Simulation summary

monoclinic Ba₂Ir₂O₃S (space group Pm) by MACE-MPA-0 (machine-learned potential) (remark: doubtful: the cell and its end members may not have kept one structure) -> energy of mixing from BaIrO2 and BaIrS2 in the Cmcm structure 56.77 meV/atom
monoclinic BaIrOS (space group P2₁/m) by mBEEF (remark: doubtful: it includes the strain energy of another functional's geometry) -> energy of mixing from BaIrO2 and BaIrS2 in the Cmcm structure 65.35 meV/atom